DFT results

ordered Mg0.5Cd0.5O in R-3m, #166 by HSEsol (remark: without LO-TO splitting) → highest-frequency Γ mode without LO–TO splitting 532 cm-1